First-principles data

Mo4NiCuAl10 (space group Pmmm), Al-site Zn (Zn_Al) (next to 6 Al, 2 Cu and 4 Mo), 1/20 substitution
functional: GGA-PBEsol
substitution energy: 0.69 eV

Cs2TlSb (space group Imm2), Te substituting for Sb, 1 in 9
functional: r²SCAN
substitution energy: -0.98 eV

Ti3Sn (space group Pm-3m), Sn-site Nb (Nb_Sn), 1/8 substitution
functional: r²SCAN
substitution energy: 1.25 eV

cubic perovskite BaFeO3, Ba-site Zr (Zr_Ba), 1/8 substitution
functional: GGA-PBEsol
substitution energy: -1.79 eV

ε-Ni3N, Ni-site Mn (Mn_Ni), 1/18 substitution
functional: r²SCAN
substitution energy: -0.63 eV

rocksalt TaC, Ta-site Ag (Ag_Ta), 1/27 substitution
functional: r²SCAN+SOC
substitution energy: 5.54 eV

Al5NAs3Sb (space group P1), Bi substituting for Sb, 1 in 4
functional: MACE-MPA-0 (machine-learned potential)
substitution energy: 0.64 eV

Ti12AgIn3 (space group P4/mmm), Cd substituting for In (site 2 of 2), 1 in 6
functional: r²SCAN+SOC
remark: doubtful: it includes the strain energy of another functional's geometry
substitution energy: 0.80 eV

Rb2NaAs (space group P63/mmc), Te substituting for As, 1 in 8
functional: PET-OMat-S (machine-learned potential)
substitution energy: -1.53 eV

CoSi4 (space group I4/mmm), Co-site Zn (Zn_Co), 1/5 substitution
functional: N12
substitution energy: 4.23 eV

Mg5Y3 (space group Cmmm), Mg-site Li (Li_Mg) (site 3 of 3), 1/20 substitution
functional: r²SCAN
substitution energy: 0.43 eV

Au4InSn2 (space group Pbam), In-site Mg (Mg_In), 1/4 substitution
functional: r²SCAN
substitution energy: -0.37 eV